DFT results

* C14 ScOs2: optB86b-vdW density of states within about 0.4 eV of the Fermi level 0.911 states/eV per atom